We ran MACE-MPA-0 (machine-learned potential) on monoclinic Pd3NiGe2Si2 (Pm) (+1.5% strain along [100], no Poisson relaxation) and found that its strain energy is 2.137 meV/atom and its uniaxial tensile stress (negative in compression) is 3.010 GPa.
We ran MACE-MPA-0 (machine-learned potential) on hexagonal Co2AgAu (P-6m2) (under uniaxial strain of +1.5% in the [1-100] direction) and found that its strain energy is 1.373 meV/atom and its uniaxial tensile stress (negative in compression) is 1.972 GPa.
We ran PET-OMat-S (machine-learned potential) on orthorhombic Y2Ru2GeSi (Pmn2_1) (under uniaxial strain of +0.5% in the [100] direction) and found that its strain energy is 0.161 meV/atom and its uniaxial tensile stress (negative in compression) is 0.557 GPa.
When an atomically thin sheet of germanium phosphide (GeP) (-0.5% equibiaxial in-plane strain) is calculated with PET-OMAD-S (machine-learned potential), the strain energy is 0.440 meV/atom and the average in-plane stress (tensile positive) is -0.454 N/m.
When MgZnO2 (P-4m2) (+1% biaxial strain in the (001) plane) is calculated with WC, the strain energy is 0.554 meV/atom and the average in-plane normal stress (+ tensile, − compressive) is 0.896 GPa.
We ran PBE on orthorhombic Hf3ZrO8 (Amm2) (ε_biax = +1.6% in the (001) plane, all other strains zero) (remark: doubtful) and found that its strain energy is 9.607 meV/atom.
We ran PBEsol on cuprite copper(I) oxide (+2.25% shear deformation between [001] and [110]) and found that its strain energy is 0.085 meV/atom.
When fluorite-type CoSi2 (Fm-3m) (-1% uniaxial strain along [111]) is calculated with PET-MAD-S 1.6 (machine-learned potential), the strain energy is 0.928 meV/atom and the uniaxial tensile stress (negative in compression) is -2.322 GPa.
We ran MACE-MPA-0 (machine-learned potential) on hexagonal Y2InGaO6 (P-6m2) (+2.4% shear deformation between [11-20] and [0001]) and found that its strain energy is 2.103 meV/atom and its shear stress is 2.039 GPa.
When tetragonal K2HgO2 (I4/mmm) (ε_biax = -3% in the (110) plane, all other strains zero) is calculated with CHGNet 0.3.0 (machine-learned potential), the strain energy is 11.09 meV/atom and the average in-plane normal stress (+ tensile, − compressive) is -2.716 GPa.
We ran PBE on α-germanium monotelluride (R3m) ((11-20) biaxial strain, ε = -0.5%) and found that its strain energy is 0.325 meV/atom and its average in-plane normal stress (+ tensile, − compressive) is -0.362 GPa.
We ran EAM (force field) on monoclinic Fe3Ni2 (C2/m) (ε_biax = +2.4% in the (100) plane, all other strains zero) (remark: doubtful: this method may have relaxed the cell to another structure than the given one) and found that its strain energy is 16.82 meV/atom and its average in-plane normal stress (+ tensile, − compressive) is 9.648 GPa.
We ran PBEsol on GeSi7 (C2/m) (+1.5% biaxial strain in the (010) plane, other dimensions held) and found that its strain energy is 6.206 meV/atom and its average in-plane normal stress (+ tensile, − compressive) is 3.167 GPa.
We ran MACE-MPA-0 (machine-learned potential) on orthorhombic WVO4 (Cmmm) (ε_biax = +1% in the (010) plane, all other strains zero) (remark: doubtful: it relaxed to a cell whose proportions differ from the given one's by over 8%) and found that its strain energy is 3.605 meV/atom and its average in-plane normal stress (+ tensile, − compressive) is 4.886 GPa.
We ran MACE-MPA-0+D3(BJ) (machine-learned potential) on rhombohedral Mg2SnSiO6 (R3) (under uniaxial strain of +3.6% in the [0001] direction) and found that its strain energy is 9.620 meV/atom and its uniaxial tensile stress (negative in compression) is 8.169 GPa.
We ran SevenNet-l3i5 (machine-learned potential) on WGeSi (Cmmm) (-2.4% biaxial strain in the (001) plane) and found that its strain energy is 25.88 meV/atom and its average in-plane normal stress (+ tensile, − compressive) is -12.69 GPa.
We ran SevenNet-0 (machine-learned potential) on orthorhombic nickel monosilicide (NiSi) (Pmmn) ((010) biaxial strain, ε = +1.2%) (remark: doubtful: it relaxed to a cell whose proportions differ from the given one's by over 8%) and found that its strain energy is 1.369 meV/atom and its average in-plane normal stress (+ tensile, − compressive) is 1.272 GPa.
We ran SevenNet-l3i5 (machine-learned potential) on an atomically thin sheet of SnGe3Se4 (+0.8% equibiaxial in-plane strain) and found that its strain energy is 0.688 meV/atom and its average in-plane stress (tensile positive) is 0.306 N/m.
We ran GFN1-xTB (tight binding) on tetragonal Si2C3 (I-4m2) (+5.4% shear deformation between [110] and [001]) and found that its strain energy is 18.04 meV/atom and its shear stress is 10.66 GPa.
When TaMo (Cmmm) (+2.4% shear strain between [100] and [010]) is calculated with PET-MAD-S 1.6 (machine-learned potential), the strain energy is 1.491 meV/atom and the shear stress is 1.239 GPa.
We ran PBEsol on In3GaTe2Se2 (C2) (-2.4% uniaxial strain along [001], other dimensions held) and found that its strain energy is 3.779 meV/atom and its uniaxial tensile stress (negative in compression) is -1.800 GPa.
We ran non-SCC DFTB (tight binding) on quartz (silicon dioxide) (P3_221) (under uniaxial strain of +3% in the [1-100] direction) and found that its strain energy is 2.210 meV/atom and its uniaxial tensile stress (negative in compression) is 2.002 GPa.
When Ga6InAlN8 (P-42m) (+0.5% biaxial strain in the (001) plane) is calculated with PET-OMAD-S (machine-learned potential), the strain energy is 0.427 meV/atom and the average in-plane normal stress (+ tensile, − compressive) is 1.135 GPa.
We ran PBEsol on tetragonal Ba2TiSnO6 (P4/mmm) ((110) biaxial strain, ε = +2%) and found that its strain energy is 9.723 meV/atom and its average in-plane normal stress (+ tensile, − compressive) is 5.927 GPa.